| Crystal | Space group | Case | Method | Remark | Result |
|---|---|---|---|---|---|
| Pt3Cu4 (11-20) | R3m | 5.3 Å thick film | HISS | - | density of states within about 0.2 eV of the Fermi level 0.347 states/eV per atom |
| fluorite-type PtSn2 (1 1 0) | - | 11.4 Å thick film | vdW-DF3-opt1 | - | density of states within about 0.2 eV of the Fermi level 0.454 states/eV per atom |
| Fe2Pt2Ni3 (1 0 0) | C2/m | 12.2 Å thick film | BEEF-vdW | - | density of states within about 0.2 eV of the Fermi level 0.949 states/eV per atom; spin polarisation near the Fermi level -67.30 %; largest spin moment on one atom 3.036 μB |
| Ti4FeNi | Cmmm | - | r2SCAN-L | - | density of states within about 0.2 eV of the Fermi level 1.063 states/eV per atom |
| Zr2NiP2 (11-20) | P63/mmc | 5.6 Å thick film | hybrid DFT (HSE06) | - | density of states within about 0.2 eV of the Fermi level 0.366 states/eV per atom |
| YbNi2Si2 | I4/mmm | - | optB86b-vdW | - | density of states within about 0.2 eV of the Fermi level 0.605 states/eV per atom |
| BaZnAl2 (11-20) | R-3m | 6.5 Å thick film | r2SCAN+D3(BJ)-ATM | - | density of states within about 0.2 eV of the Fermi level 0.528 states/eV per atom |
| In3Te (11-20) | R-3m | 4.1 Å thick film | DFT (PBEsol) | doubtful | density of states within about 0.2 eV of the Fermi level 0.353 states/eV per atom |
| IrNi5 (1 0 0) | C2/m | 15.0 Å thick film | hybrid DFT (HSE06) | doubtful: the cells may be in different spin or electronic states, so their differences needn't come from the stated change | density of states within about 0.2 eV of the Fermi level 0.188 states/eV per atom; spin polarisation near the Fermi level 21.79 %; largest spin moment on one atom 1.246 μB |
| Sr2Sn2Bi | - | thin film exposing the (110) face, ca. 9 Å thick, in the ordered crystal's own setting | TM | - | density of states within about 0.2 eV of the Fermi level 0.623 states/eV per atom |
| TaPt2Se3Te3 (0 1 0) | Cm | 3.8 Å thick film | hybrid DFT (HSE06) | - | density of states within about 0.2 eV of the Fermi level 0.544 states/eV per atom |
| Sc3Zn4Si2 | P-62m | (10-10) surface, 11.1 Å film | r2SCAN+D3(BJ)-ATM | - | density of states within about 0.2 eV of the Fermi level 0.355 states/eV per atom |
| TiCo4Ge6 | - | thin film exposing the (100) face, slab thickness of about 9 Å, indexed in the ordered cell, Co atoms nearest the surface replaced with Ir | hybrid DFT (HSE06) | - | density of states within about 0.2 eV of the Fermi level 0.397 states/eV per atom |
| Fe4Pt5Ni | P4/mmm | - | hybrid DFT (HSE06) | - | density of states within about 0.2 eV of the Fermi level 0.405 states/eV per atom; spin polarisation near the Fermi level -48.28 % |
| Zr5Ga3 | - | thin film exposing the (101) face, with a thickness of about 7 Å | DFT (LDA) | - | density of states within about 0.2 eV of the Fermi level 1.280 states/eV per atom |
| Cu2SnP2 (10-11) | P-3m1 | 8.8 Å thick film | DFT (LDA) | - | density of states within about 0.2 eV of the Fermi level 0.434 states/eV per atom |
| SrAgCu2Sb2 (10-10) | P-3m1 | 15.2 Å thick film | hybrid DFT (HSE06) | - | density of states within about 0.2 eV of the Fermi level 0.351 states/eV per atom |
| CaTaGe | P4/nmm | (101) surface, 7.2 Å film | DFT (PBEsol) | - | density of states within about 0.2 eV of the Fermi level 0.780 states/eV per atom |
| Sr2PbGe2 | Cmmm | (100) surface, 8.1 Å film | hybrid DFT (HSE06) | - | density of states within about 0.2 eV of the Fermi level 0.582 states/eV per atom |
| CoFe | - | thin film exposing the (110) face, about 8 Å thick, with ruthenium in place of the outermost iron | WC | - | density of states within about 0.2 eV of the Fermi level 0.982 states/eV per atom; spin polarisation near the Fermi level -31.53 %; largest spin moment on one atom 2.781 μB |
| Ca2Ni2Ga3 (1 0 0) | C2/m | 4.5 Å thick film | SG4 | - | density of states within about 0.2 eV of the Fermi level 0.697 states/eV per atom |
| CaRuCuSi2 | - | thin film exposing the (100) face, about 8 Å thick, with strontium in place of the outermost calcium | DFT (PBEsol) | - | density of states within about 0.2 eV of the Fermi level 0.607 states/eV per atom |
| Fe3Ir8 | - | thin film exposing the (100) face, ~8 Å thick ({510} of the parent cubic lattice), outermost Ir replaced by Pt | DFT (r2SCAN) | - | density of states within about 0.2 eV of the Fermi level 0.912 states/eV per atom; spin polarisation near the Fermi level -2.92 %; largest spin moment on one atom 3.346 μB |
| Sc4PdAg3 (1 1 0) | P4/mmm | 11.8 Å thick film | DFT (PBEsol) | doubtful: the k-mesh, or the interpolation on it, may be too coarse | density of states within about 0.2 eV of the Fermi level 0.917 states/eV per atom |
| V2AlN (11-20) | P63/mmc | 7.1 Å thick film | AM05 | - | density of states within about 0.2 eV of the Fermi level 0.804 states/eV per atom |
| Mg3La3PdIn2 | - | thin film exposing the (10-10) face, slab thickness of about 13 Å, indexed in the ordered cell, In atoms nearest the surface replaced with Al | DFT (r2SCAN) | - | density of states within about 0.2 eV of the Fermi level 0.989 states/eV per atom |
| Zr3Co2Ga4 (0 1 0) | C2/m | 8.1 Å thick film | BEEF-vdW | - | density of states within about 0.2 eV of the Fermi level 0.787 states/eV per atom |
| Mg3PtAu2 (1 0 1) | P4/mmm | 9.1 Å thick film | DFT (LDA) | - | density of states within about 0.2 eV of the Fermi level 0.359 states/eV per atom |
| MnCoPtGa | - | thin film exposing the (110) face, about 8 Å thick, with iron in place of the outermost cobalt | hybrid DFT (HSE06) | - | density of states within about 0.2 eV of the Fermi level 0.157 states/eV per atom; spin polarisation near the Fermi level 57.71 %; largest spin moment on one atom 4.267 μB |
| Sr3In4Al2 (0 1 0) | C2/m | 9.7 Å thick film | HISS | - | density of states within about 0.2 eV of the Fermi level 0.527 states/eV per atom |
| Ti2TaNi2Al5 | P4/mbm | (100) surface, 8.6 Å film | DFT (PBEsol) | - | density of states within about 0.2 eV of the Fermi level 0.510 states/eV per atom |
| FePdNi4 | C2/m | - | DFT (PBEsol) | - | density of states within about 0.2 eV of the Fermi level 0.912 states/eV per atom; spin polarisation near the Fermi level -65.98 %; largest spin moment on one atom 2.873 μB |